DFT results

Calculations on cubic AlTa3N4 (space group Pm-3m) with DFT-r2SCAN yield an intraband plasma frequency of 8.90 eV, a r.m.s. Fermi speed of 8.44 ×10⁵ m/s and a ρ0λ product of 5.49 ×10⁻¹⁶ Ω m².